Simulation summary

r2SCAN on HSE06 geometries predicts that Zn on Al's site next to a vacancy of Al in α-Al2O3 (space group R-3c) (charge -1, spin 3/2, about C1 symmetry, nucleus: O with 4 Al at 1.86 to 2.07 Å, 4.86 Å from the atom with the most spin) (remark: the ground state is unsure; in a test radical the isotropic part was over 25% off the all-electron value) has a ¹⁷O A_iso of -12.8 MHz and an axial component of the ¹⁷O hyperfine tensor, (A∥ − A_iso)/2 of -8.28 MHz.

r2SCAN+rVV10//rev-vdW-DF2 gives the reaction WOCl4* + Si* → WOCl3* + SiCl* on Si-terminated tetragonal WSi2(112) precovered with 12.1 O per nm² (1.24 nm² cell) (remark: the same calculation in rev-vdW-DF2 missed its lab check on clean surfaces' barriers; the surface itself rearranges; the layer rearranges into a higher form than its reference, and a lower one may exist; an adsorbed state may be short-lived; the barrier may be far too high, as the path may not begin at the reactant's lowest pose; may include a further rebuilding of the surface; a lower path may have been missed) a reverse barrier referenced to the products adsorbed separately of 4.83 eV.

harmonic transition-state theory on optB88-vdW//rev-vdW-DF2 gives SiICH3* ⟶ SiCH3* + I* on the Si-terminated ZrSi2(021) surface (c < a < b) (remark: the same calculation in rev-vdW-DF2 missed its lab check on barriers) a log₁₀ of the forward rate constant k_f (s⁻¹) at 200 °C of 11.2, a log₁₀ of the forward rate constant k_f (s⁻¹) at 300 °C of 11.5, a log₁₀ of the forward rate constant k_f (s⁻¹) at 400 °C of 11.6 and a log10 of the reverse rate constant in s⁻¹ at 300 °C, per site at unit coverages of 4.0.

HSE predicts that a pair made of Mg replacing Zn and Li replacing Zn in InGaZnO4 (indium gallium zinc oxide) (space group P2/m) (Ga and Zn ordered in rows, charge +1, spin 1, about Cs symmetry, nucleus: O with 1 Ga at 1.92 Å, 1 Li at 1.99 Å and 1 Zn at 2.04 Å, with the most spin, mean of 2 alike) has an integrated p spin density inside the atomic PAW sphere of 0.680 electrons.

PBEsol on HSE06 geometries predicts that a pair made of Li replacing Al and Ga replacing Al in wurtzite AlN (charge +1, spin 3/2, about Cs symmetry, nucleus: Al with 4 N at 1.87 to 1.89 Å, 1.89 Å from the atom with the most spin, mean of 2 alike) (remark: the isotropic part lacks core polarization) has a ²⁷Al Fermi contact coupling A_iso of -6.73 MHz and an axial part b of the aluminum-27 hyperfine interaction (A∥ = A_iso + 2b) of 0.36 MHz.

HSE gives missing O atom with H added, near the boundary of amorphous Al2O3 on amorphous SiO2 (1.2 Å into the amorphous Al2O3 from interface 2) (remark: one site in one model; a metastable level; this method missed its lab check) an E_t − E_v (+1/0), a-Al2O3 of 5.12 eV and an E_t − E_v (0/-1), a-Al2O3 of 3.22 eV.

r2SCAN+rVV10 gives the band of the rock of CH3 bonded to Si (mixed with the rock of CH3 bonded to Ga; 2 modes per cell) at the reacting site after the step Ga(CH3)3(g) → Ga(CH3)2* + CH3* (at two bonded surface atoms (bare Si and bare Si)) on otherwise hydrogen-terminated Si(110) surface (1.3 nm² cell) (remark: the product may have lower forms) a lowest harmonic frequency in the band of 775 cm⁻¹ and a harmonic wavenumber of the highest mode in the band of 779 cm⁻¹.

finite-field PBEsol predicts that those unreacted O-H bonds that were held in place (5 per cell) around the step O-HfCl3* + H2Se → O-HfCl2(SeH)* + HCl (earlier: HfCl4 binds at O-H and loses Cl as HCl) on α-cristobalite SiO2(101) with 4.9 single silanols per nm² (1.6 nm² cell) (remark: not checked against measurements; the product may have lower forms; each bond is taken as a local mode) has a total IR int. of their str. modes (after step, out-of-plane E-field) of 176 km/mol.

r2SCAN ΔSCF on r2SCAN+rVV10 geometries predicts that a C atom (in C8H20N2Si; bonded to 2 H, N and C; C-N 1.47 Å, C-C 1.52 Å; one of 2 alike) of reacted SiH2(NEt2)2 (split into C8H20N2Si (on O and Ru) and 2 × H (on Ru)) on (2×2)-O_hcp/Ru(0001) at θ_O = 0.25 (coverage 0.57 per nm²) (remark: not checked against measurements; other products may be lower) has a core-level C 1s binding-energy shift (relative to C bonded to 2 H, N and C in gaseous SiH2(NEt2)2, after adding the adsorbate-free surface's work function) of -0.58 eV, an initial-state part of the C 1s shift (relative to C bonded to 2 H, N and C in gaseous SiH2(NEt2)2, after adding the adsorbate-free surface's work function) of 0.95 eV and a final-state (screening) part of the C 1s shift (relative to C bonded to 2 H, N and C in gaseous SiH2(NEt2)2, after adding the adsorbate-free surface's work function) of -1.53 eV.

r2SCAN with HSE06 band edges gives O replacing As in Al8SbAs7 (space group F-43m) (an ordered alloy, on the 24g site with 4 Al neighbours at a mean 2.47 Å, in the growth that favours it most, with chemical potentials relative to the elements of -5.51 eV for O and -1.25 eV for As) (remark: not checked against measurements) a formation energy in the +1 charge state with the Fermi level at the valence band maximum of 1.87 eV, a formation energy in the 0 charge state with the Fermi level at the valence band maximum of 3.00 eV, a formation energy in the -1 charge state with the Fermi level at the valence band maximum of 3.92 eV and a defect formation energy at mid-gap of 2.70 eV.

ωB97M-V/SMD//B3LYP-D4 predicts that the Si-N cleavage reaction in silicon nitride wet etching by aqueous HF2⁻ (model cluster Si(NH2)2(OH)-NHSiH3) (6 further explicit waters, etchant at 1 mol/L, associative path) (remark: this method missed its lab check) has a ΔG_RC relative to isolated reactants (T = 25 °C) of 6.8 kJ mol⁻¹, a G(TS1) − G(separated reactants) for Si–F formation at 25 °C of 19.9 kJ mol⁻¹, a relative Gibbs energy of intermediate 1 (adduct, 25 °C, separated reactants = 0) of -32.9 kJ mol⁻¹, a ΔG(separated reactants → TS2) at 25 °C with 3 H transfers in TS2 of 38.4 kJ mol⁻¹, a relative Gibbs energy of the adduct INT2 (25 °C, separated reactants as zero) of 17.8 kJ mol⁻¹ and a free energy at 25 °C of the third activated complex (cleavage of the Si-N bond) with the separated reactants taken as zero of 20.3 kJ mol⁻¹.

r2SCAN+rVV10 gives scandium-doped ZrO2 in the polar Pca2_1 phase, Sc on 12.5% of cation sites with compensating V_O on 3.12% of O sites ((001) film at -2% biaxial strain, one quasi-random Zr28Sc4O62 cell) (remark: the polar phase is strongly distorted) an effective coordination number of Sc of 6.3, a mean bond length of scandium atoms of 2.122 Å, an effective coordination number of Zr of 6.6, a mean bond length of zirconium atoms of 2.127 Å, an effective coordination number of O of 3.5 and a mean bond length of oxygen atoms of 2.128 Å.

PBEsol + Landauer transport predicts that substitutional Zn on Ni sites at the Σ3 (111)[1-10] STGB in CsCl-structured NiAl (1.76 solute atoms per nm²) (remark: the same calculation in r2SCAN missed its lab check on pure metals' clean boundaries; may not be converged) has an additional specific resistance due to the solute of 0.038 fΩ m², a resistance-area product of 0.717 fΩ m², a R̄ of 43.7 % and an area-normalised Landauer conductance, G/A of 0.6099 ×10¹⁵ S/m².

PBEsol on HSE06 geometries gives Al on Hf's site next to Zr on Hf's site in monoclinic HfO2 (space group P21/c) (charge 0, spin 1/2, about C1 symmetry, nucleus: Al with 6 O at 1.85 to 2.12 Å, part of the defect, 2.12 Å from the atom with the most spin) (remark: a lower, rearranged state exists; the isotropic part lacks core polarization) a ²⁷Al Fermi contact coupling A_iso of -15.1 MHz and an axial part b of the aluminum-27 hyperfine interaction (A∥ = A_iso + 2b) of 0.47 MHz.

r2SCAN-D4//ωB97X-D3(BJ) gives the reactant-side complex (gas-phase protolysis, MoCl4 + CH3SH → Mo(CH3S)Cl3 + HCl) (triplet) (remark: not checked against measurements) an enthalpy minus the summed enthalpies of the isolated reactants, all at 298 K of -70.2 kJ mol⁻¹.

HSE gives W replacing Mg in normal spinel Al2MgO4 (with the pure elements as reservoirs) (remark: a hybrid suits this metal reservoir poorly; not checked against measurements) a formation energy in the 0 charge state with the Fermi level at the valence band maximum of 8.88 eV and a formation energy in the -2 charge state with the Fermi level at the valence band maximum of 21.74 eV.